Crystal, Space group, Method, Bulk modulus B_0 [GPa]
Al2Ga2Co3, #166, r2SCAN, 134
La9Sb5O5, #85, r2SCAN+rVV10, 74
Al8Dy3Tb, #160, r2SCAN, 87
NbAgCs2S4, #70, r2SCAN+rVV10, 19
Zr4YN4, #87, r2SCAN, 199
La10Sn4O3, I4/mmm, r2SCAN, 68
Mg6SrSi2, #123, r2SCAN, 48
Bi3Mg2Sr2, #12, r2SCAN+rVV10, 36